First-principles data

Compound  Space group  Case  Functional  VBM depth below vacuum [eV]
CuPdBiSe3  No. 19  (001) surface, 13.3 Å film  rMS-RPBEl  4.9